ωB97M-V//ωB97X-D3(BJ) gives the gas-phase dissociation MoF(NH2)⁺ → MoF + NH2⁺ (remark: not checked against measurements) a dissociation energy at 0 K of 6.89 eV.